Simulation summary

Ta-doped β-Ga2O3 (C2/m, 2.5% of Ga sites substituted, 9.5×10²⁰ cm⁻³), charge-neutral periodic doping, site bonded to 6 oxygen atoms, cell fixed to the undoped r2SCAN lattice, dopant site symmetry m, no spin-orbit interaction | TASK on r2SCAN geometries (remark: not checked against measurements) | lowest maj.-spin Ta d-level centroid in the CB, E − E_VBM: 5.17 eV | bottom of the lowest majority-spin Ta d level in the conduction band, above the valence band edge: 5.16 eV | top of the lowest majority-spin Ta d level in the conduction band above the valence band edge: 5.19 eV | occupancy f of the lowest Ta-d level in the CB (majority spin): 0.0 % | localisation on the Ta atom of the lowest majority-spin Ta d band in the conduction band: 72 %
phosphosilicate glass with one P to eight Si (modelled as Si32P4O74), reaction Si-O + H2S → Si-SH + H-O of one molecule with one Si-O bond, at one 1.62 Å bond picked as typical, with the attacked Si bonded to 4 O, and the leaving O to 2 Si at an angle of 148° to the bond, with the molecule beside it, before it reacts | r2SCAN+rVV10 (remark: the glass is a bond-switching model) | net charge on the attacked Si by Bader partitioning: 3.27 e | Bader charge on the leaving O atom: -1.65 e | Bader charge of the molecule-derived S: 0.09 e | partial charge (Bader) on the transferred H: -0.02 e
c-Si, (Cl_i–C_Si) defect complex, N↑ − N↓ equivalent to 1 μB at q = 0 and 0 μB at q = -1, higher-lying local minimum at q = -1 | DFT-r2SCAN (remark: one charge would lose its carrier to a band; such barriers missed their lab check, and real ones can be far lower) | classical electron capture barrier at charge 0 from the configuration coordinate diagram: 0.13 eV | nonradiative electron capture barrier in the Marcus approximation, charge state 0 before capture: 0.15 eV
CH3C(O)CHC(CH2)O(ads) → CH2C(O)CHC(CH2)O(ads) + H(ads) on the Ir(100) surface | RPBE//rev-vdW-DF2 | Ea from the adsorbed reactant: 0.66 eV
θ-Al2O3, (Ga_Al–F_O) defect complex, charge 0, spin 1/2, on the Al site with 4 O at a mean 1.77 Å and the O site with 3 Al at a mean 1.83 Å, about Cs symmetry, nucleus: Ga with 3 O at 1.87 to 1.89 Å, part of the defect and with the most spin | PBEsol on HSE06 geometries (remark: this charge is never the stable one) | ⁶⁹Ga quadrupole coupling constant: 19.5 MHz | local spin population from Voronoi analysis: 0.397 electrons
B1 MgO, V_Mg, M_tot = 2 μ_B at q = 0, M_tot = 1 μ_B at q = -1 | DD-r2SCAN | mass-weighted displacement ΔQ between charge states 0 and -1: 1.70 amu^½ Å | maximum displacement of any atom between the q = 0 and q = -1 geometries: 0.16 angstrom
Mo(CH2CHCHCH2)3(g) + 3 H2(g) → Mo(s) + 6 C2H4(g) | ωB97M-V with measured sublimation enthalpies (remark: this method missed its lab check) | reaction enthalpy ΔH at T = 298 K: -1.06 eV
2H-MoSe2 (P63/mmc) containing 2.0×10²¹ cm⁻³ substitutional Sb_Se defects (6.25% of Se sites), bulk layered material, ordered neutral dopants, lattice constants fixed at pristine r2SCAN+rVV10 values, SOC neglected | LAK on r2SCAN+rVV10 geometries (remark: not checked against measurements) | antimony character of the conduction band edge: 2.1 % | minority-minus-majority spin splitting of the conduction band minimum (CBM): 0.045 eV
W diffusion along the coincidence interface of Ru(0001) with N-terminated wurtzite AlN(000-1), 4:3 coincidence cell, rotation angle 30°, AlN strained by 0.5% and 0.5% | DFT-r2SCAN (remark: this method missed its lab check; an idealized interface) | relative stability of substitutional W (energy above the lowest-energy W state there): 0.00 eV | E(W_Ru + V_Ru pair) − E(most stable W state there): 0.98 eV
tetragonal Mo2N (space group I4_1/amd), freestanding 0.85 nm (100) film, 4 atomic layers thick, [001] transport direction, T = 300 K | DFT-r2SCAN (remark: not checked against measurements) | ballistic conductance per unit width for a Fermi level shift of -0.2 eV: 4.94 G₀/nm | ballistic conductance per unit width for a Fermi level shift of -0.1 eV: 4.26 G₀/nm | ballistic conductance per unit width for a Fermi level shift of +0.1 eV: 4.44 G₀/nm | ballistic conductance per unit width for a Fermi level shift of +0.2 eV: 5.25 G₀/nm
monoclinic ZrO2 (space group P21/c), Ir on Zr's site, charge +3, spin 2, about C1 symmetry, nucleus: O with 1 Ir at 1.86 Å and 2 Zr at 2.20 to 2.26 Å, 1.86 Å from the atom with the most spin | DD-PBE0 on HSE06 geometries | isotropic hyperfine parameter a for ¹⁷O: -5.80 MHz | ¹⁷O anisotropic HFCC A_aniso (A∥ = A_iso + 2A_aniso): 6.51 MHz | quadrupolar coupling constant χ of oxygen-17: -4.97 MHz | local spin population from Voronoi analysis: 0.304 electrons
zinc-blende ZnSe (space group F-43m), Ge on Zn's site, in its lowest form at each charge | DD-r2SCAN (remark: not checked against measurements) | trace of the relaxation volume tensor for q = +1, EF at the VBM: 11.7 Å3 | defect relaxation volume in charge state +1 at EF = E_CBM: 22.9 Å3 | dE_f/dε_∥ ((001) biaxial strain, tension positive, charge state +1, EF = E_VBM): -40 meV/% | strain derivative of the defect formation energy under uniaxial tension along [110], charge state +1, Fermi level at the VBM: -20 meV/%
gaseous C2F5CN, name: pentafluoropropionitrile | binary-encounter-Bethe (BEB) theory on G0W0 levels//ωB97X-D3(BJ) (remark: not checked against measurements) | total electron-impact ionization cross section at 15 eV: 0.0934 Å² | total electron-impact ionization cross section at 20 eV: 1.33 Å² | total electron-impact ionization cross section at 30 eV: 4.64 Å² | total electron-impact ionization cross section at 50 eV: 8.62 Å² | total electron-impact ionization cross section at 70 eV: 10.3 Å² | total electron-impact ionization cross section at 100 eV: 11.1 Å²
fluorinated (001)-oriented m-HfO2 slab with 7.6 bridge-bonded F atoms per nm², C atom (in C5HF6O2; bonded to H and 2 C) of reacted hexafluoroacetylacetone (enol) (split into C5HF6O2 (on Hf) and H (on O)), surface coverage 0.95 nm⁻² | HSE06 ΔSCF on r2SCAN+rVV10 geometries (remark: not checked against measurements; one of several forms of this termination; the surface is metastable, as it has a lower form; other products may be lower) | C 1s XPS chemical shift with respect to gaseous hfacH (C bonded to H and 2 C): -1.10 eV
4H-SiC (space group P63mc), F on C's site next to Ga on Si's site, 4H polytype, charge +2, on the Si site with 4 C at 1.89 to 1.90 Å and the C site with 4 Si at 1.89 Å, atom: C with 3 Si at 1.85 to 1.88 Å and 1 Ga at 1.93 Å, 1.9 Å from the defect | PBEsol ΔSCF on r2SCAN geometries (remark: such values missed their lab check) | ΔEB(C 1s) relative to the same site in the perfect lattice: 0.47 eV | C 1s XPS chemical shift vs. the mean of all carbon sites in the defect-free crystal: 0.49 eV
amorphous multicomponent oxide with In, Ga and Zn cations in a mole ratio of 5:1:3, In atom (with a share of the trapped electrons; neighbours O at 2.12, 2.14, 2.31 and 2.56 Å; nearest metal In at 2.83 Å; 1.66 Å from the defect) at an O vacancy holding one H (charge -1; as H on metal; the missing O was bonded to 2 In and 2 Zn; nearest metals In at 1.7 Å, In at 2.0 Å, Zn at 2.3 Å, Zn at 2.9 Å and Ga at 3.6 Å) | LAK on r2SCAN geometries (remark: such values missed their lab check, which had only other elements; a learned potential made the glass; it may ionize in a larger cell; metals trap two of the electrons, and in HSE06 such forms are almost never as stable as charge +1; the sign means little, as η is near 1) | ¹¹⁵In quadrupolar coupling constant C_Q: 305 MHz | electric-field-gradient (EFG) asymmetry η: 0.90
Mg-substituted m-phase Hf0.5Zr0.5O2 (P21/c) with a Mg cation fraction of 3.12% and a compensating O-vacancy fraction of 1.56%, in-plane lattice fixed to the polar phase's (001) plane at +3% biaxial strain, most stable orientation of this phase, one Zr16Hf15MgO63 special quasirandom structure | r2SCAN+rVV10 | average in-plane stress (positive = tensile, negative = compressive): 3.8 GPa
TiO2 in the rutile structure with Lu on 1 of the Ti sites and H on 1 of the interstitial sites in 16 formula units, lowest-energy configuration found, zero stress, space group P1 | r2SCAN+rVV10 (remark: not checked against measurements; the rutile cell can't hold a distortion that may lower it) | effective coordination number (ECoN) of Lu: 6 | max. Lu displacement from ideal site: 0.02 angstrom | max. O displacement from ideal site: 0.23 angstrom | mean H–X distance (X = bonded atom): 0.980 angstrom | d_min of H bonds: 0.980 angstrom | effective coordination number (ECoN) of H: 1
α-cristobalite SiO2(101) terminated by 4.9 non-geminal single silanol groups per nm², reaction O-VCl3* + NH3 → O-VCl2(NH2)* + HCl (co-reactant's ligand exchange; following O-H* + VCl4 → O-VCl3* + HCl; the grafted V is bonded to one O and one OH of the surface), 1.63 nm² slab cell | r2SCAN+rVV10 | d(V–N) at the TS (bond formed): 1.90 angstrom | d(H–O) at the TS (bond formed): 1.03 angstrom | d(H–Cl) at the TS (bond formed): 1.44 angstrom | transition-state interatomic distance of the N–H bond broken in the reaction: 1.68 angstrom | transition-state interatomic distance of the O–H bond broken in the reaction: 1.36 angstrom | transition-state interatomic distance of the V–Cl bond broken in the reaction: 2.59 angstrom
reaction Al(C2H5)2(acac)* → Al(C2H5)(acac)* + C2H5* on Al-terminated NiAl(100), acac: acetylacetonate | harmonic transition-state theory on optB88-vdW//rev-vdW-DF2 (remark: the same calculation in rev-vdW-DF2 missed its lab check on barriers) | log10(k1/s⁻¹), forward step, T = 200 °C: 8.0 | log10(k1/s⁻¹), forward step, T = 300 °C: 8.7 | log10(k1/s⁻¹), forward step, T = 400 °C: 9.1 | 300 °C reverse rate constant per site at unit coverages, log10(k/s⁻¹): 1.1 | log10 of the reactive uptake coefficient per gas-surface collision at T = 300 °C: 0.0
clean Ta(110), surface Ta atom (bonded to 10 Ta, and to N of the adsorbate; 0.3 Å above the adsorbate-free surface's top heavy atom; one of 2 alike) beside intact adsorbed SiMe2(NMe2)2, surface coverage 0.81 nm⁻² | RPBE ΔSCF on r2SCAN+rVV10 geometries (remark: its lab check passed, but had no case like this; at best metastable, as a reacted form is lower) | Ta 4f7/2 core-level binding energy (CLBE, Fermi-level reference, aligned to one measured peak): 22.21 eV | Ta 4f7/2 CLS relative to the substrate component: 0.65 eV
HfZrO4 (space group Pc), (W_Hf–N_O) defect complex, polar orthorhombic phase, Hf and Zr in alternate (001) planes, charge -1, spin 1, on the O site with 2 Hf and 2 Zr at a mean 2.19 Å, about C1 symmetry, nucleus: W with 1 N at 2.05 Å and 6 O at 2.06 to 2.30 Å, part of the defect and with the most spin | PBEsol on HSE06 geometries (remark: transition-metal guests' couplings missed their lab check; much of the isotropic part may be the PAW potential's error; the PAW potential made test molecules' isotropic parts too large; the orbital term is left out, and may be large; the isotropic part lacks core polarization) | ¹⁸³W isotropic hyperfine coupling constant: -108 MHz
gas-phase abstraction MoH2(EtCp)2 + O → MoH(EtCp)2 + OH | PBE0-D3(BJ)//ωB97X-D3(BJ) (remark: the same calculation in ωB97M-V missed its lab check on transition metals' reaction enthalpies) | enthalpy of reaction at 298 K: -152.1 kJ/mol
non-crystalline Si4O5N2, reaction Si-O + HBr → Si-Br + H-O of one molecule with one Si-O bond, scission of a representative 1.66 Å bond, with 3 O and 1 N around the attacked silicon and 2 Si subtending 93° at the leaving oxygen | transition-state theory on r2SCAN+rVV10 (remark: not checked against measurements; a learned potential made the glass; the attacked bond doesn't fully break; no tunnelling or back reaction) | log10 of the frequency factor in s⁻¹ at 25 °C, zero-point term included: 13.6 | decadic logarithm of the rate coefficient in s⁻¹ for a molecule in the site neighbouring the bond at 400 °C: 7.6 | log10 of the reaction rate per bond in s⁻¹ at 400 °C, in equilibrium with the gas at 1 bar: -11.1 | log10 of the frequency factor in s⁻¹ at 400 °C, zero-point term included: 13.2 | decadic logarithm of the rate coefficient in s⁻¹ for a molecule in the site neighbouring the bond at 900 °C: 9.9 | log10 of the reaction rate per bond in s⁻¹ at 900 °C, in equilibrium with the gas at 1 bar: -4.1
the aqueous cleavage of the Si-O bond of Si(OH)3-OC(O)CH3 (a cluster model of deposited SiO2) by water, 3 further explicit waters, in pure water, associative path | ωB97M-V/SMD//B3LYP-D4 (remark: this method missed its lab check; the change with temperature is unreliable; rough, as its top isn't a saddle) | activation free energy at 80 °C (largest rise from the reactants or any earlier minimum): 56.0 kJ/mol | lg(k/s⁻¹) per bond from Eyring theory in pure H2O at 80 °C: 4.6 | activation free energy at 160 °C (largest rise from the reactants or any earlier minimum): 70.0 kJ/mol | lg(k/s⁻¹) per bond from Eyring theory in pure H2O at 160 °C: 4.5
amorphous gallium-zinc oxide (2:1 Ga:Zn), Ga atom (bonded to 4 O; 3.21 Å from the defect) at an O vacancy with one H 3.6 Å away (charge -1; as H on metal; the missing O was bonded to 2 Ga and 1 Zn; the metals nearest to the vacant site are Ga at 1.5 Å, Ga at 1.6 Å, Zn at 2.1 Å, Ga at 3.2 Å and Ga at 3.2 Å) | DFT-r2SCAN (remark: such values missed their lab check; a learned potential made the glass; metals trap two of the electrons; includes a lasting rearrangement of the glass; the sign means little, as η is near 1) | ⁷¹Ga quadrupolar coupling constant C_Q: -15.1 MHz | electric-field-gradient (EFG) asymmetry η: 0.99
wurtzite AlN, (Sc_Al–Mg_Al) defect complex, charge 0, spin 1/2, about Cs symmetry, nucleus: Al with 4 N at 1.87 to 1.91 Å, 1.91 Å from the atom with the most spin, mean of 2 alike | DD-PBE0 on HSE06 geometries | ²⁷Al quadrupolar coupling constant: 5.64 MHz | local spin population from Voronoi analysis: -0.003 electrons
bixbyite In2O3, Si_O, 1E20 defects/cm3 of charge +4, Si shifted off its lattice site (interstitial-like, adjacent vacancy), phonon scattering by carriers not included | r2SCAN + T-matrix and Boltzmann transport (remark: this method missed its lab check on dopants that give free carriers; the defect's scattering is probably a little low) | lattice thermal conductivity at 300 K with defect scattering from force-constant changes only: 6.39 W m⁻¹ K⁻¹
tetragonal TiTaN2 (space group I4_1/amd), migration of the H interstitial, [001] direction, where diffusion is slowest, tunnelling not included | PBEsol + harmonic transition-state theory on rescaled r2SCAN geometries and vibrations (remark: not checked against measurements; the real crystal is probably full of vacancies, unlike this ideal one; most of the impurity would be trapped at vacancies, so a measured diffusivity would be lower) | log10 of the diffusion coefficient in m²/s at 100 °C: -16.1 | log10 of the diffusion coefficient in m²/s at 400 °C: -11.5 | log10 of the diffusion coefficient in m²/s at 800 °C: -9.4 | apparent activation energy of the diffusion coefficient at 400 °C: 0.76 eV | common logarithm of the diffusion frequency factor D₀ in m²/s at 400 °C: -5.8
B-Ta2O5, Co_Ta | DFT-HSE06 | shortest Co–O separation, defect charge -2: 1.75 angstrom | Co dopant offset from the lattice site at q = -2: 0.08 angstrom | shortest Co–O separation, defect charge -3: 1.96 angstrom | Co dopant offset from the lattice site at q = -3: 0.10 angstrom
WC (space group P-6m2), dissolved Ga, rich limits set by the pure elements or spontaneous vacancies, ignoring other compounds | PBEsol on r2SCAN geometries (remark: not checked against measurements) | Q_int (equilibrium, W-rich, from the most stable site): 5.15 eV | Q_int (equilibrium, C-rich, from the most stable site): 5.64 eV
amorphous indium-gallium oxide (2:1 In:Ga), O atom (bonded to 2 In and 1 Ga; 2.58 Å from the defect) at interstitial H (charge +1; as a hydroxyl; nearest metals In at 2.6 Å, Ga at 2.6 Å, In at 2.7 Å, In at 2.8 Å and In at 3.5 Å) | DFT-r2SCAN (remark: such values missed their lab check; a learned potential made the glass) | ¹⁷O quadrupole coupling C_Q (eQV_zz/h): 3.60 MHz | electric-field-gradient (EFG) asymmetry η: 0.47